Simulation summary

According to LAK on r²SCAN geometries, an O atom (bonded to 1 Ga and 2 Zn; 2.01 Å from the defect) at interstitial H (charge -1; as a hydroxyl; nearest metals Zn at 2.4 Å, Zn at 2.4 Å, Zn at 2.5 Å, Ga at 2.8 Å and In at 3.0 Å) in amorphous In-Ga-Zn-O (In:Ga:Zn = 1:1:2) (remark: such values missed their lab check; a learned potential made the glass; it may ionize in a larger cell; metals trap two of the electrons, and in HSE06 such forms are almost never as stable as charge +1) has a quadrupole coupling C_Q of ¹⁷O of 3.97 MHz.

According to HSE06 on r²SCAN geometries, an O atom (bonded to 1 In, 1 Ga and 1 Zn; 3.24 Å from the defect) at interstitial H (charge -1; as a hydroxyl; nearest metals Ga at 2.5 Å, In at 2.8 Å, Zn at 3.1 Å, Ga at 3.2 Å and Zn at 5.4 Å) in low-density amorphous structure of InGaZnO4 at 5.24 grams per cubic centimetre (remark: such values missed their lab check; a learned potential made the glass; it may ionize in a larger cell; metals trap two of the electrons, and in HSE06 such forms are almost never as stable as charge +1; includes a lasting rearrangement of the glass; the sign means little, as η is near 1) has a quadrupole coupling C_Q of ¹⁷O of -4.50 MHz.

At the HSE06 on r²SCAN geometries level, an O atom (bonded to 1 In, 1 Ga and 1 Zn at 1.80 to 2.05 Å) in amorphous In-Ga-Zn oxide (In:Ga:Zn = 3:1:2) (defect-free, quenched sample 5) (remark: such values missed their lab check; a learned potential made the glass) shows a quadrupole coupling C_Q of ¹⁷O of 5.62 MHz.

According to LAK on r²SCAN geometries, an O atom (bonded to 2 Ga and 1 Zn; 3.86 Å from the defect) at an O vacancy (charge +2; the missing O was bonded to 1 Ga and 3 Zn; nearest metals Zn at 2.2 Å, Ga at 2.5 Å, Zn at 2.6 Å, Zn at 2.7 Å and Zn at 3.4 Å) in amorphous In-Ga-Zn-O (In:Ga:Zn = 1:3:6) (remark: such values missed their lab check; a learned potential made the glass) has a quadrupole coupling C_Q of ¹⁷O of 4.65 MHz.

At the HSE06 on r²SCAN geometries level, an O atom (bonded to 4 In; 2.70 Å from the defect) at an O vacancy (charge 0; the missing O was bonded to 1 In and 3 Zn; nearest metals In at 1.3 Å, Zn at 1.7 Å, Zn at 2.4 Å, Zn at 2.6 Å and Zn at 3.5 Å) in non-crystalline In-Zn oxide of metal composition In:Zn = 1:2 (remark: such values missed their lab check; a learned potential made the glass) shows a quadrupole coupling C_Q of ¹⁷O of -2.42 MHz.

According to HSE06 on r²SCAN geometries, an O atom (bonded to 1 In and 2 Zn; to 3 In and 1 Zn without the defect; 1.33 Å from the defect) at interstitial H (charge -1; as a hydroxyl; nearest metals Zn at 2.2 Å, In at 2.4 Å, Zn at 2.5 Å, In at 2.6 Å and Zn at 2.6 Å) in amorphous In-Zn oxide (In:Zn = 1:3) (remark: such values missed their lab check; a learned potential made the glass; it may ionize in a larger cell; metals trap two of the electrons, and in HSE06 such forms are almost never as stable as charge +1; includes a lasting rearrangement of the glass; the sign means little, as η is near 1) has a quadrupole coupling C_Q of ¹⁷O of 2.65 MHz.

According to HSE06 on r²SCAN geometries, an O atom (bonded to 2 In, 1 Ga and 1 Zn; 3.28 Å from the defect) at interstitial H (charge -1; as a hydroxyl; nearest metals Ga at 2.3 Å, In at 2.5 Å, In at 2.7 Å, In at 2.9 Å and Zn at 3.2 Å) in amorphous In-Ga-Zn-O (In:Ga:Zn = 2:2:1) (remark: such values missed their lab check; a learned potential made the glass; metals trap two of the electrons, and in HSE06 such forms are almost never as stable as charge +1) has a quadrupole coupling C_Q of ¹⁷O of 3.71 MHz.

According to HSE06 on r²SCAN geometries, an O atom (bonded to 3 In; 3.90 Å from the defect) at interstitial H (charge -1; as a hydroxyl; nearest metals In at 2.5 Å, In at 2.8 Å, In at 2.8 Å, Ga at 2.8 Å and Zn at 2.9 Å) in amorphous In-Ga-Zn oxide (In:Ga:Zn = 10:1:1) (remark: such values missed their lab check; a learned potential made the glass; it may ionize in a larger cell; metals trap two of the electrons, and in HSE06 such forms are almost never as stable as charge +1; includes a lasting rearrangement of the glass) has a quadrupole coupling C_Q of ¹⁷O of 4.98 MHz.